First-principles data

| Formula | Case | Theory | Kinetic energy of the Si along the normal (at 49.76 fs) [eV] | Kinetic energy of the Si along the normal (at 64.76 fs) [eV] | Kinetic energy of the Si along the normal (at 87.26 fs) [eV] | Kinetic energy of the Si along the normal (at 211.76 fs) [eV] | Kinetic energy of the Si along the normal (at 247.76 fs) [eV] |
|---|---|---|---|---|---|---|---|
| Si(111), with one CH3 on each top Si atom | recoil ejection of Si from the surface, kick along the outward normal to the Si atom, which has 4 Si-Si bonds to the surface and lies 3.09 Å below the highest atom, 1.15 nm² cell at 0 K, one trajectory after a recoil of 16.5 eV | r2SCAN molecular dynamics | 2.21 | 1.17 | 0.26 | 0.26 | 0.25 |